DFT results

* Mg₃O₈Sn₅ in Cmm2, No. 35: HSE06+D3 V/N 17.5 Å^3/atom
* Ba₃CaO₉Sn₂ in P3̄m1, No. 164, neutral missing Ba atom (site 2 of 2), calculated in a cell of 30 atoms: r2SCAN mean outward relaxation of the nearest neighbours around the defect 0.070 Å, max. displacement of host atoms 0.162 Å
* Ga₅Mn₆ in P6₃/mmc, No. 194, Ga-site Al (next to 9 Mn), sublattice concentration 1/20: PBEsol+DMFT maximum long-time d-shell magnetic moment in the paramagnetic phase 2.099 Bohr magnetons, largest unscreened (instantaneous) d-shell local moment 2.741 Bohr magnetons
* Ag₂CuSbSe₄ in I4̄2m, No. 121: AM05 density of states N(E) averaged over approximately EF ± 0.4 eV 0.354 states/eV per atom
* As₂Ga₃InSb₂ in Pmm2, No. 25, neutral missing Sb atom (next to 2 Ga and 2 In), 32-site supercell, all Δμ = 0 relative to the elemental phases: r2SCAN ΔEf 2.09 eV
* C₃NbTa₃V₂ in Cm, No. 8, neutral vanadium interstitial, calculated in a cell of 27 atoms: HSE06 density of states N(E) averaged over approximately EF ± 0.4 eV 0.304 states/eV per atom
* CNiO₅ in P1, No. 1, two-dimensional (2D) nanosheet, 1 ML: r²SCAN+rVV10 (remark: doubtful: the run may have ended in a false, metastable or unconverged electronic or spin state) magnetic moment 0.29 μ_B/atom
* AlCu₂GaPd₂Zr₂ in P4̄m2, No. 115, neutral antisite Al on the Ga sublattice, 32-site supercell, all Δμ = 0 relative to the elemental phases: PET-OMat-S (machine-learned potential) ΔEf -0.31 eV
* IrSiY(010) surface in Pnma, No. 62, 4.2 Å thick: r2SCAN density of states N(E) averaged over approximately EF ± 0.2 eV 0.716 states/eV per atom
* BiScTe₃ in R3m, No. 160, two-dimensional (2D) nanosheet, layer count 2: rVV10 (remark: doubtful) valence band maximum below the vacuum level 5.96 eV
* GdCu2Ge2 in I4/mmm, (100) surface, 4.0 Å film: PBEsol magnetic moment 1.40 μ_B/atom
* C₅HfTa₄ in I4/mmm, No. 139: PBEsol elastic constant C33 739.5 GPa, elastic constant C44 184.5 GPa, Poisson's ratio (Hill) 0.219, polycrystalline P-wave velocity 6.627 km s⁻¹, transverse sound velocity vt of the polycrystalline aggregate 3.975 km s⁻¹, θD from the mean sound velocity 585.5 K
* Co₂Si₂Zr in I4/mmm, No. 139, Co-site Al, sublattice concentration 1/10: r2SCAN substitution energy 1.06 eV
* C₂CeCo in Cc, No. 9: HSE06 density of states N(E) averaged over approximately EF ± 0.2 eV 0.433 states/eV per atom
* tolbachite (Cl₂Cu), two-dimensional (2D) nanosheet, 1 ML: r²SCAN+D3(BJ) mean nearest-neighbour distance 2.278 Å, vertical distance between the top and bottom atoms 2.736 Å, cell length a 3.296 Å, b 6.746 Å
* Pd₂SSeTe₂, Se-site Br in a sheet, sublattice concentration 1/4: optB88-vdW (remark: doubtful: it includes the strain energy of another functional's geometry) substitution energy -0.27 eV
* Ba₂Ca₃Sr₂ in P1̄, No. 2: HSE06 calculated E_gap 0.00 eV
* Ni₂W(110) surface in Immm, No. 71, 4.2 Å thick: WC workfunction 4.78 eV
* AgBrCl₃Cs₂Li in Pmm2, No. 25: HSE06 E_form -1.65 eV per atom
* Ga₃PdSc₄ in Pmm2, No. 25, neutral missing Sc atom (next to 3 Ga and 4 Pd), calculated in a cell of 32 atoms: HSE03 density of states N(E) averaged over approximately EF ± 0.4 eV 0.600 states/eV per atom
* RbNbCl6 in R-3m, (11-20) surface, 14.4 Å film: r²SCAN+rVV10 valence band maximum below the vacuum level 7.58 eV
* LuCuSi in P63/mmc, (11-20) surface, 8.1 Å film: r²SCAN+SOC calculated E_gap 0.00 eV
* MgZr4Cu in P4/mmm, Ca substituting for Mg, 1 in 4: r2SCAN substitution energy 0.96 eV
* 1T-S₂Ta: r²SCAN-L density of states N(E) averaged over approximately EF ± 0.4 eV 0.475 states/eV per atom
* In₂S₂Se₂Zn in Cmm2, No. 35: HSE06 calculated E_gap 1.99 eV
* Zr6RhSb2 in P31m, neutral Rh interstitial, 27-atom cell: r2SCAN density of states N(E) averaged over approximately EF ± 0.4 eV 0.703 states/eV per atom
* CaIrGaAl in R3m, (11-20) surface, 17.1 Å film: r²SCAN+SOC density of states N(E) averaged over approximately EF ± 0.2 eV 0.495 states/eV per atom
* KNaCu2Te2 in P-3m1, Bi substituting for Te, 1 in 8: PBEsol+D3(BJ) (remark: doubtful) cell spin magnetic moment 0.408 Bohr magnetons, maximum local spin moment 0.043 Bohr magnetons
* Cs₂SnTe₄Zn in I4̄2m, No. 121, Sn-site Pb, sublattice concentration 1/4: r2SCAN substitution energy 0.54 eV
* RhTa₂Zr₂ in I4/mmm, No. 139: MACE-MPA-0 (machine-learned potential) G_Hill 47.82 GPa, E_Hill 130.6 GPa, elastic constant C11 230.4 GPa, elastic constant C12 137.2 GPa, elastic constant C13 125.0 GPa, elastic constant C33 222.2 GPa
* Nb₃Si₂ in P4/mbm, No. 127, Nb-site Sr (6-fold site), sublattice concentration 1/18: rev-vdW-DF2 (remark: doubtful: it includes the strain energy of another functional's geometry) substitution energy 2.85 eV
* PtS₆SnTi in R3, No. 146, two-dimensional (2D) nanosheet, layer count 2: rVV10 (remark: doubtful) harmonic average of the effective mass of holes over crystal directions 0.565 m_e